[HSE06 hybrid DFT] vacant N site near the interface of Si3N4 on both polar faces of GaN, 2.2 Å from the N-face GaN (000-1) interface (interface 2) into the amorphous Si3N4, bonded to 3 Si (remark: one site in one model; its rebonding leaves an atom further out short of a bond; this method missed its lab check): isotropic Si-29 hyperfine coupling of the atom with the most spin (charge state +2) = -254.7 MHz